DFT results

| Formula | Symmetry | Case | Theory | Remark | Result |
|---|---|---|---|---|---|
| monoclinic PdNi7Si8 | Cm | (001) in-plane biaxial strain of -3% | RPBE | - | D(E) averaged from about 0.4 eV below to about 0.4 eV above EF 0.308 states/eV per atom |
| orthorhombic BaLaCd10 | Pmmm | - | PBEsol | - | D(E) averaged from about 0.4 eV below to about 0.4 eV above EF 0.531 states/eV per atom |
| Mo2SiGe3 | Pm | +3% biaxial strain in the (001) plane | r2SCAN | - | D(E) averaged from about 0.4 eV below to about 0.4 eV above EF 0.118 states/eV per atom; strain energy per atom 28.93 meV atom⁻¹; ⟨σ∥⟩ (tension positive) 9.705 GPa |
| cubic Bi2Pb2O7 | Fd-3m | - | PBE | doubtful: the average over energy may be far from the value at the Fermi level itself, and can even change the other way | D(E) averaged from about 0.4 eV below to about 0.4 eV above EF 0.352 states/eV per atom |
| monoclinic Cu4BiAs3S4 | Pm | (001) in-plane biaxial strain of +0.8% | RPBE+D3 | doubtful: the average over energy may be far from the value at the Fermi level itself, and can even change the other way | D(E) averaged from about 0.4 eV below to about 0.4 eV above EF 0.122 states/eV per atom |
| cubic palladium disulfide (PdS2) | Pa-3 | same cell size and shape as PdSe2 | r2SCAN+SOC | - | D(E) averaged from about 0.4 eV below to about 0.4 eV above EF 0.604 states/eV per atom |
| Ba10InAl10Sn | Pmm2 | - | r2SCAN+SOC | - | D(E) averaged from about 0.4 eV below to about 0.4 eV above EF 0.498 states/eV per atom |
| orthorhombic CrTiCN | Pmmm | shear strain of +3% between the [010] and [001] directions | r2SCAN | - | D(E) averaged from about 0.4 eV below to about 0.4 eV above EF 0.073 states/eV per atom; largest atomic spin magnetic moment 2.531 μB |